DFT results

HSE06 run on Pd3ZnO6 [Cmmm], -1.5% uniaxial strain along [010] finished: calculated band gap Eg = 1.19 eV